DFT results

Formula; Space group; experimental value; Functional; Remark; Calculated Eg [eV]
monoclinic Tl2RuCl4F2; #12; -; r2SCAN+rVV10; -; 0.77
Ba2ScSb2; Ibam; -; HSE06; -; 0.00
orthorhombic TaWTe4; #31; -; HSE06; -; 0.00
Cu3Ge; I4/mmm; -; r2SCAN; -; 0.00
trigonal In2SeS2; #164; -; GW (G₀W₀@r2SCAN); -; 1.24
orthorhombic CsCdNpTe3; #63; -; HSE06; -; 1.73
Na4DyEr3Se8; R-3m; -; HSE06; 4f levels left out; 2.65
monoclinic Co5Ge3; #15; -; r2SCAN; -; 0.00
monoclinic TaTe2; #12; -; HSE06; -; 0.22
tetragonal Ca3PuS4; #123; -; HSE06; -; 0.00
Ca2MgNpO6; P21/c; -; HSE06; -; 4.07
cubic K4Br3Cl; #221; -; HSE06; -; 5.85
monoclinic Cr3Te2S2; #12; -; r2SCAN; -; 0.00
triclinic C26H42Si2; #2; -; HSE06; -; 3.30
monoclinic Na3SmDy2S6; #12; -; HSE06; 4f levels left out; 3.16
tetragonal CuCm2O4; #139; -; HSE06; -; 1.49
tetragonal Pt12AgIn3; #123; -; r2SCAN; -; 0.00
rhombohedral Cs2VI6; #166; -; r2SCAN+U+rVV10; -; 0.00
Sr2YMn2O7; P21/m; -; HSE06; -; 0.00
Cu2ZnSiS4; Pmn21; band gap = 3.04 eV (orthorhombic, wurtzite-derived); HSE06; -; 2.67
tetragonal ScMg2Hf; #99; -; r2SCAN; -; 0.00
rhombohedral Li2ScNpO6; #146; -; r2SCAN; -; 1.25
La2ZnIrO6; R-3; -; HSE06; -; 1.29
Cs2NaCuF6; Fm-3m; -; HSE06; -; 4.06